DFT results

[r²SCAN] normal Si-Si bond with added chlorine near the Si(001)/SiO2 interface in model 2, 1.9 Å into the Si from interface 1 (remark: one site in one model; shallow levels aren't counted; the passivant doesn't stay bonded at the defect; the defect moves or rebonds away from this site; includes a wider rearrangement of the stack): stable charge state at the Si VBM = 1 e, equilibrium defect charge for the Fermi level at EC of Si = -1 e
[PBE0-D3(BJ)//ωB97X-D3(BJ)] gas-phase oxidative addition Ir(C2H4)(acac) + H2O → IrH(C2H4)(acac)(OH), acac: acetylacetonate (remark: the same calculation in ωB97M-V missed its lab check on transition metals' reaction enthalpies): ΔH_rxn at 298 K = -111.9 kJ/mol
[ωB97M-V//ωB97X-D3(BJ)] gas-phase dissociative ionization e⁻ + GeMe2Cl → GeMe2 + Cl⁺ + 2 e⁻ (remark: not checked against measurements; a structure keeps a stray imaginary mode): thermodynamic threshold (T = 0 K) = 16.09 eV
[r²SCAN] diamond-cubic Si (Fd-3m) with 3.12% of its atoms replaced by Te (1.5×10²¹ cm⁻³), periodic array of neutral dopants, at the undoped r2SCAN lattice, no spin-orbit coupling (remark: not checked against measurements): M_rms·V_cell for dopant scattering of electrons (q = 1.15 Å⁻¹, states 0.13 eV from Ec) = 74 eV Å³
[r²SCAN] a-InGaZnO4, Ga atom (bonded to 4 O; 3.33 Å from the defect) at an O vacancy holding two H (charge 0; as two H on metals; the missing O was bonded to 1 Ga and 3 Zn; nearest metals Zn at 1.7 Å, Zn at 1.9 Å, Zn at 2.5 Å, Ga at 3.1 Å and In at 3.4 Å) (remark: not checked against measurements; a learned potential made the glass; with the core hole its sign may differ): initial-state Ga 1s core-level binding energy shift relative to the Ga average in the defect-free film = -0.25 eV, change in the atom's initial-state Ga 1s binding energy on introducing the defect = -0.16 eV
[transition-state theory on optB88-vdW//r²SCAN+rVV10] amorphous SiO2 with 4.1 OH/nm², reaction [C5H9O2]* + MoCl5 → Cl* + [C5H9O2]MoCl4 at a full inhibitor layer of pivalic acid (bound by tBuCOOH + OH* → C5H9O2* + H2O; 2.8 per nm²), 1.45 nm² cell, gas at 10 Pa (remark: not checked against measurements; one patch of a glass that a learned potential made; the slab has a lower form; with estimated vibrations): log10 of the desorption rate constant of the gaseous product in s⁻¹ at 400 °C = 12.5
[ωB97M-V//r²SCAN+rVV10] amorphous HfO2 with 6.7 OH/nm², reaction Ru(tmm)(CO)3 → Ru(tmm)(CO)2* + CO (Ru(tmm)(CO)3 = tricarbonyl(trimethylenemethane)ruthenium) at a full inhibitor layer of acetic acid (bound by AcOH + OH* → C2H3O2* + H2O; 6.7 per nm²), less one molecule per cell,, 1.19 nm² cell (remark: not checked against measurements; a surface atom is drawn up, over an unknown barrier; from a constrained structure, not a true saddle; one patch of a glass that a learned potential made): transition-state level, with the zero of energy at the separated reactants = 4.45 eV, transition-state energy relative to the adsorbed state = 5.01 eV, ΔE‡ shift of the TS level by the inhibitor (inhibited − uninhibited, best site on each) = 3.74 eV
[HSE06 ΔSCF on r²SCAN geometries] 2H-WSe2 [P63/mmc], hydrogen interstitial (H_i), 2H polytype, at the measured lattice, charge +1, atom: Se with 3 W at 2.53 to 2.55 Å, 2.6 Å from the defect (remark: such values missed their lab check, which had only other elements): Se 3d core-level shift relative to the perfect crystal = 0.47 eV
[HSE06-D3(BJ)//r²SCAN+rVV10] amorphous TiO2 with 4.1 OH/nm², reaction O-H* + Ru(PhEt)(Et-chd) → O-Ru(Et-chd)(PhEt·H)* (Ru(PhEt)(Et-chd) = (1-ethyl-1,4-cyclohexadiene)(ethylbenzene)ruthenium), 1.46 nm² cell (remark: r2SCAN+rVV10 missed its lab check on barriers; a higher saddle may lie on the way; a lower path may exist; crowded by its periodic images; one patch of a glass that a learned potential made; the saddle covers only part of the step): transition-state energy relative to the adsorbed state = 1.37 eV
[rev-vdW-DF2//r²SCAN+rVV10] β-Si3N4(0001) with 6.0 OH and 6.0 NH per nm², etch step (*N)2(*NH)Si(OH) + HCl(g) → (*N)(*NH)SiCl(OH) + *NH (HCl breaking the Si-N back bond (to *N)), 1.50 nm² cell (remark: not checked against measurements; the surface is metastable, as it has a lower form): adsorption energy ΔE_ads of the unreacted species (more negative = more strongly bound) = -0.33 eV, E(product) − E(separated reactants) = 0.46 eV
[scalar-relativistic r²SCAN] two-atom system of uncharged Cl and Cu in free space, lowest electronic state found, head-on collision, by centre-of-mass energy (remark: not checked against measurements): r_min at 1 eV = 1.521 Å, r_min at 3 eV = 1.462 Å, r_min at 10 eV = 1.329 Å, r_min at 30 eV = 1.140 Å, r_min at 100 eV = 0.893 Å, r_min at 300 eV = 0.691 Å
[ωB97M-V//r²SCAN+rVV10 with a CCSD(T) cluster correction] silicon (100)-(2×1) surface passivated with one NH2 and one H per dimer, NH2 groups in a line on one side of the dimer row, reaction N-H* + SiH2Cl2 → N-SiH2Cl* + HCl (first ligand exchange), 1.18 nm² cell (remark: not checked against measurements): E_ads of the unreacted molecule (negative = bound) = -0.34 eV, reaction energy after desorption of the gaseous product, relative to the separated reactants = 0.01 eV, energy of the adsorbed products relative to the separated reactants, before desorption = -0.20 eV, desorption energy E_des (gaseous product) = 0.21 eV